gas-phase dissociative electron attachment e⁻ + n-C4F9 → C2F5 + C2F4⁻, parent molecule: nonafluorobutyl radical by PBE0-D3(BJ)//ωB97X-D3(BJ) (remark: not checked against measurements) → thermodynamic threshold (T = 0 K) 1.52 eV